Computed values

crystal & functional & remark & nearest-neighbour O–Mo distance in charge state -1 [Å] & atomic charge of O by Bader partitioning, total charge -1 [e] & M_tot (spin only, q = -2) [μ_B] & nearest-neighbour Co–O distance in charge state -2 [Å] & atomic charge of Co by Bader partitioning, total charge -2 [e] & nearest-neighbour O–Mo distance in charge state -2 [Å] \\
\hline
Co on Mo's site beside O on S's site in free-standing monolayer 2H-MoS2 & HSE06 hybrid DFT & such sites, shapes and spins missed their lab check & 1.96 & -1.07 & 5 & 2.13 & 1.04 & 1.99 \\